| Crystal | Space group | Theory | Remark | Mixing enthalpy with respect to P21/m AgInZrTe3 and P21/m AgInZrSe3 [meV per atom] |
|---|---|---|---|---|
| Ag2In2Zr2Te3Se3 | Pm | AM05 | doubtful: it includes the strain energy of another functional's geometry | 30.38 |